DFT results

At the r2SCAN level, CsPt₄Si₄ (#87) shows a mean atomic volume of 18.8 Å³/atom.